DFT results

O vacancy with added N near the interface of nitrided SiO2 on the polar faces of 4H-SiC, 0.9 Å into the amorphous SiO2 from interface 1, the Si face, (0001), of 4H-SiC against nitrided SiO2 by HSE06 (remark: one site in one model) -> net spin moment (charge state -1) 0.00 μB, length of the N atom's shortest bond, to Si (charge state -1) 1.634 Å, intrinsic atomic orbital (IAO) charge of the N atom (charge state -1) -1.18 e